Simulation summary

Calculations on the lithium gallium aluminum oxide Li2GaAlO4 (C2/m) with DFT (PBE) yield a m_e* of 0.46 m_0.
Calculations on 3R-MoS2 (R3m) with SCAN yield a m_e* of 0.61 m_0. Measurements on MoS2 (P63/mmc) find an electron mass of 0.85 m_e (approximate, electron-doped surface layer, density of order 1e13 cm-2, ARPES).
Calculations on a two-dimensional crystal of ordered InSe0.5S0.5 (P3m1) (4 layers) with PBE+D3(BJ) yield a m_e* of 0.17 m_0.
Calculations on Al4NAs3 (I-42m) with DFT (PBE) yield a m_e* of 0.15 m_0.
Calculations on a two-dimensional crystal of orthorhombic GeS (Pnma) (1 layer) with rVV10 (remark: doubtful) yield a m_e* of 0.27 m_0.
With rVV10, we obtain for a two-dimensional crystal of ordered W0.5Mo0.5O3 (Pmn21) (1 layer) a m_e* of 0.53 m_0.
Calculations on WS2 (P63/mmc) with rev-vdW-DF2 yield a m_e* of 0.49 m_0.
With r2SCAN meta-GGA, we obtain for Cs3Bi2AsF18 (P-3) a m_e* of 1.75 m_0.
With DFT (PBEsol), we obtain for the barium zirconium hafnium oxide Ba2ZrHfO6 (P4/mmm) a m_e* of 0.48 m_0.
With r2SCAN meta-GGA, we obtain for a two-dimensional crystal of GaInSeS a m_e* of 0.23 m_0.
With DFT (PBEsol), we obtain for Hf2SnSiO8 (P-1) a m_e* of 0.45 m_0.
Calculations on a two-dimensional crystal of ordered In0.25Ga0.75Se (Cm) (1 layer) with DFT-LDA yield a m_e* of 0.15 m_0.
Calculations on Mg3ZnTe4 (P-43m) with PBE+D3 yield a m_e* of 0.16 m_0.
With DFT (PBEsol), we obtain for the potassium gold arsenide K2AuAs (Cmcm) a m_e* of 0.27 m_0.
With DFT-LDA, we obtain for CdHgZn2S4 (Pm) a m_e* of 0.09 m_0.
With PW91, we obtain for the scandium gallium aluminum sulfide Sc2GaAlS6 (R3) a m_e* of 0.69 m_0.